rhombohedral InAl3O6 (space group R-3) was studied in PBEsol, where its C33 equals 300.5 GPa and its C44 equals 61.02 GPa.

Within LDA, a two-dimensional crystal of InGaSSe (+1% biaxial strain in its plane) (remark: doubtful) is found to have an E_vac − E_VBM of 6.03 eV.

Within PBEsol, MgIn2SnO6 (space group P-6m2) (remark: doubtful: it includes the strain energy of another functional's geometry) is found to have a ΔEf of -1.69 eV/atom.

tetragonal SrPbCl4 (space group P4/nmm) was studied in r²SCAN+D3(BJ), where its ΔEf equals -2.00 eV/atom.

Pb2CGe (space group P-4m2) was studied in PBEsol, where its ΔEf equals 1.03 eV/atom.

tetragonal TiNb3Co4 (space group P4/mmm) (+1% biaxial strain in the (001) plane) was studied in PW91, where its magnetic moment equals 0.76 Bohr magnetons per atom.

Within PBE+U, NaFeTi3O8 (space group Cm) is found to have a volume of 11.5 A^3/atom.

orthorhombic tin monoxide (space group Pmn21) (+1% uniaxial strain along [001]) was studied in rSCAN, where its conduction-band effective mass equals 0.32 m_0.